Simulation summary

Formula  Symmetry  System  Method  Remark  Total spin moment per cell [μB]  Maximum local spin moment [μB]
SrYCuSe3  Cmcm  Mn substituting for Cu, 1 in 6  EV93  -  4.015  3.609
Ga2In2SSe3  P3m1, #156  neutral missing gallium atom (site 2 of 4), calculated in a cell of 48 atoms  HSE06+D3(BJ)  doubtful  0.500  0.043
PbSr3Te4  Pmmm, #47  neutral hydrogen interstitial, calculated in a cell of 32 atoms  r2SCAN+rVV10  -  1  0.347
In2Ge2O7  Fd-3m, #227  copper dopant on a germanium site, on 1 of 8 sublattice sites  WC  -  1  0.370